Calculated properties

With HSE06 hybrid DFT, we obtain for interstitial H near the β-Ga2O3(-201)/a-SiO2 interface (5.2 Å into the β-Ga2O3 from interface 2, bonded to 1 O at charge +1, bonded to 2 Ga at charge -1) (remark: one site in one model; a metastable level; the H stays a proton, with its electrons on the stack's own atoms; this method missed its lab check; includes rebonding) a vertical level above valence band of β-Ga2O3 (charge -1 to 0) of 0.98 eV, a Franck-Condon relaxation energy in charge state 0 after the vertical transition from -1 of 2.23 eV and a ΔQ between the relaxed geometries of charge states 0 and -1 of 3.6 amu^½ Å.
With HSE06 hybrid DFT, we obtain for interstitial O near the interface of amorphous Al2O3 on β-Ga2O3(-201) (4.2 Å into the β-Ga2O3 from interface 1, bonded to 2 O at charge +2, bonded to 3 Ga at charge -2) (remark: one site in one model; a metastable level; not converged with the cell's size; this method missed its lab check; includes rebonding) a vertical level above valence band of β-Ga2O3 (charge -1 to -2) of 5.12 eV, a Franck-Condon relaxation energy in charge state -2 after the vertical transition from -1 of 2.36 eV, a vertical level above valence band of β-Ga2O3 (charge -2 to -1) of 0.98 eV, a Franck-Condon relaxation energy in charge state -1 after the vertical transition from -2 of 1.78 eV and a ΔQ between the relaxed geometries of charge states -1 and -2 of 4.8 amu^½ Å.